compound  case  method  remark  ²H quadrupole coupling constant C_Q [MHz]  asymmetry parameter η of the electric field gradient tensor
amorphous Ga-Zn oxide (Ga:Zn = 5:1)  H atom (of a hydroxyl; nearest O at 0.974 and 2.01 Å; its O has Ga at 1.92 Å (which has 4 O), Ga at 2.17 Å (5 O)) at interstitial H (charge -1; as a hydroxyl; nearest metals Ga at 2.5 Å, Ga at 2.8 Å, Ga at 2.8 Å, Ga at 2.8 Å and Zn at 3.2 Å)  HSE06 on r2SCAN geometries  such values missed their lab check, which had only other elements; a learned potential made the glass; metals trap two of the electrons  0.268  0.08
amorphous In-Ga oxide (In:Ga = 3:1)  H atom (of a hydroxyl; nearest O at 0.975 and 2.14 Å; its O has In at 2.15 Å (which has 5 O), In at 2.34 Å (6 O), In at 2.37 Å (6 O)) at interstitial H (charge -1; as a hydroxyl; nearest metals In at 2.5 Å, In at 2.5 Å, In at 2.8 Å, In at 3.0 Å and In at 3.3 Å)  r2SCAN meta-GGA  such values missed their lab check, which had only other elements; a learned potential made the glass; it may ionize in a larger cell; metals trap two of the electrons, and in HSE06 such forms are almost never as stable as charge +1; includes a lasting rearrangement of the glass  0.272  0.01
amorphous InZnO_x (In/Zn = 1/2)  H atom (neighbours Zn at 1.74 Å (which has 3 O), In at 1.95 Å (4 O); nearest O at 2.56 and 2.77 Å) at an O vacancy holding one H (charge +1; as H on metal; the missing O was bonded to 2 In and 2 Zn; nearest metals Zn at 1.9 Å, In at 2.1 Å, In at 2.2 Å, Zn at 2.7 Å and Zn at 3.4 Å)  LAK on r2SCAN geometries  such values missed their lab check, which had only other elements; a learned potential made the glass; includes a lasting rearrangement of the glass  0.045  0.56
amorphous InZnO_x (In/Zn = 2/1)  H atom (of a hydroxyl; nearest O at 0.979 and 1.96 Å; its O has Zn at 2.12 Å (which has 4 O), In at 2.17 Å (6 O), In at 2.30 Å (6 O)) at interstitial H (charge -1; as a hydroxyl; nearest metals Zn at 2.5 Å, In at 2.5 Å, Zn at 2.5 Å, In at 2.9 Å and Zn at 3.1 Å)  HSE06 on r2SCAN geometries  such values missed their lab check, which had only other elements; a learned potential made the glass; it may ionize in a larger cell; metals trap two of the electrons, and in HSE06 such forms are almost never as stable as charge +1  0.257  0.04
amorphous GaZnO_x (Ga/Zn = 2/1)  H atom (of a hydroxyl; nearest O at 0.977 and 1.96 Å; its O has Zn at 1.98 Å (which has 3 O), Zn at 2.00 Å (4 O)) at interstitial H (charge -1; as a hydroxyl; nearest metals Zn at 2.2 Å, Zn at 2.5 Å, Ga at 2.5 Å, Ga at 2.7 Å and Ga at 2.7 Å)  HSE06 on r2SCAN geometries  such values missed their lab check, which had only other elements; a learned potential made the glass; the structure isn't a minimum in HSE06; metals trap two of the electrons; includes a lasting rearrangement of the glass  0.258  0.06
amorphous InGaZnO_x (In/Ga/Zn molar ratio 4/2/3)  H atom (neighbours Ga at 1.57 Å (which has 3 O), Zn at 2.13 Å (3 O); nearest O at 2.52 and 2.53 Å) at an O vacancy with one H 2.7 Å away (charge -1; as H on metal; the missing O was bonded to 1 In, 1 Ga and 1 Zn; the metals nearest to the vacant site are Zn at 1.8 Å, In at 1.8 Å, In at 2.8 Å, In at 2.9 Å and Ga at 3.1 Å)  LAK on r2SCAN geometries  such values missed their lab check, which had only other elements; a learned potential made the glass; metals trap two of the electrons, and in HSE06 such forms are almost never as stable as charge +1  0.076  0.11
amorphous In-Ga oxide (In:Ga = 1:1)  H atom (neighbours In at 1.74 Å (which has 4 O); nearest O at 2.60 and 2.67 Å) at an O vacancy with one H 2.1 Å away (charge -1; as H on metal; the missing O was bonded to 2 In and 1 Ga; the metals nearest to the vacant site are Ga at 1.6 Å, In at 2.0 Å, In at 2.2 Å, In at 3.7 Å and Ga at 3.7 Å)  HSE06 on r2SCAN geometries  such values missed their lab check, which had only other elements; a learned potential made the glass; it may ionize in a larger cell; metals trap two of the electrons, and in HSE06 such forms are almost never as stable as charge +1  0.059  0.17
amorphous InGaO_x (In/Ga = 1/5)  H atom (neighbours Ga at 1.54 Å (which has 3 O); nearest O at 2.38 and 2.45 Å) at interstitial H (charge -1; as H on metal; nearest metals Ga at 1.5 Å, In at 2.5 Å, Ga at 2.8 Å, Ga at 2.9 Å and Ga at 3.2 Å)  HSE06 on r2SCAN geometries  such values missed their lab check, which had only other elements; a learned potential made the glass; usually not the lowest form at this charge  0.080  0.13